formula, case, method, remark, result
dissociation of adsorbed Rh(C2H4)2 into adsorbed Rh(C2H4) and C2H4 on mixed Al/Rh-terminated RhAl(110) precovered with 11.9 aluminum atoms per nm², surface cell area 1.01 nm², r2SCAN+rVV10//rev-vdW-DF2, this method puts whole depositions too far uphill, reaction energy with each species adsorbed separately -1.29 eV
the reaction CF3CO* → CCF3* + O* on Ir(111) precovered with 5.8 O per nm², 1.03 nm² cell, optB88-vdW//rev-vdW-DF2, not checked against measurements, reaction energy with each species adsorbed separately 0.27 eV
4H-SiC(0001) with 1 ML OH (one per top Si atom), "reaction O-H* + SiH3(NiPr2) → O-SiH3* + HNiPr2 (first ligand exchange), 0.98 nm² surface cell", r2SCAN+rVV10, not checked against measurements; on the hexagonally stacked one of this polytype's two terraces; the by-product is still bonded, "energy of the adsorbed products relative to the separated reactants, before desorption -0.35 eV"
reaction cyclo[CH(O)CHCHCHCH]* → (Cp)* + O* on Rh(111) precovered with 9.9 O per nm², surface cell area 1.01 nm², optB88-vdW//rev-vdW-DF2, "not checked against measurements; the layer rearranges into a higher form than its reference, and a lower one may exist; the search may have missed a lower arrangement of the layer", reaction energy with each species adsorbed separately -0.36 eV
"Ge(111), with one H on each top Ge atom", "etch step (*Ge)2GeI2 → the surface without it + GeI2(g) (GeI2 leaving; once the site has reacted with 1 HI), 1.25 nm² cell", RPBE//r2SCAN+rVV10, not checked against measurements; the product is barely a minimum, E_rxn to the adsorbed product state 0.70 eV
"SiF3N(CH3)2* → SiF2N(CH3)2* + F* elementary reaction on Si-terminated ZrSi2 ((021) facet, axes c < a < b)", -, rev-vdW-DF2, not checked against measurements, reaction energy with each species adsorbed separately -0.69 eV
Si3H8* → SiH3SiHSiH3* + H* reaction on dmap-precovered (1.9 dmap/nm²) NiSi(111) with Ni/Si termination, "1.54 nm² cell, dmap: 1-dimethylamino-2-propoxide", rev-vdW-DF2, not checked against measurements; an adsorbed state may be short-lived; it may split as it lands; the layer rearranges into a lower form than its reference; the layer has a lower arrangement that the search missed, reaction energy with each species adsorbed separately -0.97 eV
Si2H6* + Cl* → SiH3SiH2* + HCl* on Ru(0001) predosed to 5.9 Cl per nm², surface cell area 1.02 nm², RPBE//rev-vdW-DF2, not checked against measurements; an adsorbate has partly split; it may split as it lands, reaction energy with each species adsorbed separately 0.32 eV